DFT results

Compound & Symmetry & Case & Method & Magnetic moment per atom [Bohr magnetons per atom] \\
\hline
monoclinic PdRuCo8 & P2/m & 1/1 superlattice & r2SCAN & 1.59 \\